First-principles data

cubic NiAlP (space group #216) | r²SCAN | interband ε2 (0.5 eV): 3.8 | interband ε2 (0.75 eV): 6.2 | interband ε2 (1 eV): 10 | interband ε2 (1.25 eV): 8.9 | interband ε2 (1.5 eV): 8.0 | interband ε2 (2 eV): 10